The B(Sb) defect in antimonselite (antimony selenide) (growth environment most conducive to this defect, lattice site 4c (0.03, 0.25, 0.17)) was studied in r²SCAN+rVV10 with HSE06 band edges (remark: further charges may be stable), where its formation energy with the Fermi level at midgap equals 0.90 eV. Within r²SCAN with HSE06 band edges, the H(i) defect in Hf2ZrPt4Sb4 (space group I-42m, tetragonal) (at the chemical potential limit most favorable to the defect) is found to have a charge-state +1 formation energy (EF at the VB maximum) of 0.70 eV, a charge-state 0 formation energy (EF at the VB maximum) of 2.13 eV and a charge-state -1 formation energy (EF at the VB maximum) of 2.67 eV. The (100) facet of tin(IV) pyrophosphate (SnP2O7) (space group P-1, triclinic) (2 O termination above O, from the bulk band edges) was studied in r2SCAN, where its ionization potential equals 9.3 eV. A dilute Cu solute in ScV2Al20 (space group Fd-3m, cubic) was studied in r2SCAN (remark: it replaces Al), where its enthalpy of dissolution per solute atom at saturation equals 0.19 eV and its solute misfit volume equals -5.1 Å³ per solute atom. Within r2SCAN, the MgPt5As (101) surface (space group P4/mmm, tetragonal) (half a plane of Pt termination above Pt and Pt) is found to have an E_surf of 1.8 J/m2. Within r²SCAN+rVV10 with HSE06 band edges, the Zr(Hf) defect in hafnium disulfide (HfS2) (space group R-3m, rhombohedral) (at the chemical potential limit most favorable to the defect) is found to have a charge-state 0 formation energy (EF at the VB maximum) of 0.11 eV. the half-Heusler YAuSn (110) surface (space group F-43m, cubic) (YAuSn termination above YAuSn) was studied in r2SCAN, where its direction-averaged surface stress (tensile positive) equals 1.2 N/m. the high-temperature hexagonal barium aluminate (10-10) surface (Ba2O2 termination above Al2O, from the bulk band edges) was studied in HSE06, where its CBM depth below vacuum equals 0.2 eV. Within DD-RSH-CAM, the Sn(Nb) defect in ferroelectric lithium niobate (remark: further charges may be stable) is found to have an E(0/3+) - E_VBM of 1.91 eV, an E_CBM - E(0/3+) of 4.30 eV, an E(−/0) - E_VBM of 2.04 eV and an E_CBM - E(−/0) of 4.17 eV. The (001) surface of Ba2GeTe2S2 (space group P21/m) (ending in Ba over Te and 2 S) was studied in r²SCAN+rVV10, where its E_surf equals 0.5 J/m2. The V(Ga) defect in CdGaSbS (space group R3m, rhombohedral) was studied in r²SCAN+rVV10 with HSE06 band edges (remark: further charges may be stable), where its E_ZPL (hole capture, initial charge -2) equals 0.67 eV, its E_rel (h⁺ capture at q = -2) equals 0.17 eV, its avg. phonon energy (h⁺ capture at q = -2) equals 18 meV, its lower-bound estimate of the Huang–Rhys parameter S for hole trapping in charge state -2 equals 9.4, its classical energy barrier for hole capture by multiphonon emission at charge -2 equals 0.39 eV and its emission peak energy for radiative hole capture in charge state -2 equals 0.51 eV. The V(O) defect in MgSn2O3 (space group Pnma, orthorhombic) (on the 4c site with fractional coordinates (0.09, 0.25, 0.05)) was studied in r²SCAN with HSE06 band edges (remark: further charges may be stable), where its number of unpaired electrons per defect of charge +2 equals 0.00, its number of unpaired electrons per defect of charge +1 equals 1 and its number of unpaired electrons per defect of charge 0 equals 0.00. Within r2SCAN, ordered In0.75Al0.25N (space group Cm, monoclinic) is found to have a shortest Al–N distance of 1.91 Å and a shortest In–N distance of 2.11 Å. Pt vacancy in La2ZnPtO6 (space group P21/c) (in the growth that favours it most) was studied in r²SCAN with HSE06 band edges (remark: further charges may be stable), where its charge-state +2 formation energy (EF at the VB maximum) equals 4.86 eV, its charge-state +1 formation energy (EF at the VB maximum) equals 5.21 eV, its charge-state 0 formation energy (EF at the VB maximum) equals 5.48 eV, its charge-state -2 formation energy (EF at the VB maximum) equals 7.15 eV, its charge-state -3 formation energy (EF at the VB maximum) equals 7.87 eV and its charge-state -4 formation energy (EF at the VB maximum) equals 8.75 eV. Within r²SCAN+U, the ScCrF6 (111) surface (space group Fm-3m, cubic) (half a plane of Cr termination above 3 F) is found to have a local magnetic moment of the topmost Cr atoms of 2.33 μ_B. the orthorhombic chromium vanadate (112) surface (space group Cmcm, orthorhombic) (half a plane of O termination above half a plane of O and O) was studied in r²SCAN+U, where its local magnetic moment of the topmost Cr atoms equals 2.27 μ_B. The Ni(Pt) defect in rubidium hexachloroplatinate (Rb2PtCl6) (space group Fm-3m, cubic) (at the chemical potential limit most favorable to the defect) was studied in r²SCAN+rVV10 with HSE06 band edges (remark: further charges may be stable), where its formation energy with the Fermi level at midgap equals 1.75 eV. the La2NiCuGe4 (001) surface (space group Amm2, orthorhombic) (Cu termination above 2 Ge) was studied in r2SCAN, where its workfunction equals 4.5 eV. Within r²SCAN+rVV10, the HgIn4Te2Se (10-1) surface (space group P2/m, monoclinic) (In termination above TeSe and, on the other side, In termination above HgTe) is found to have an average surface energy of 0.40 J/m2 and a directionally averaged mean tensile surface stress f of 0.9 N/m. Within r2SCAN, the ScCo6Al5 (010) surface (space group Cmmm, orthorhombic) (ScCo2Al termination above Co2Al2) is found to have a workfunction of 4.1 eV. Within r2SCAN, the α-copper gallium oxide (11-20) surface (CuGaO2 termination above CuGaO2) is found to have a theoretical surface electronic gap of 1.10 eV. Within r2SCAN, the (001) facet of yttrium orthovanadate (YVO4) (space group Cmcm, orthorhombic) (half a plane of Y termination above O, from the bulk band edges) is found to have a CBM depth below vacuum of 2.5 eV. The S(As)–Cu(Ga) pair in zinc-blende gallium arsenide was studied in r2SCAN, where its E(−/0) - E_VBM equals 0.18 eV. The Al(Si) defect in stannite Cu2CdSiTe4 (space group I-42m, tetragonal) (at the chemical potential limit most favorable to the defect) was studied in r²SCAN+rVV10 with HSE06 band edges, where its charge-state 0 formation energy (EF at the VB maximum) equals 0.62 eV and its charge-state -1 formation energy (EF at the VB maximum) equals 0.66 eV.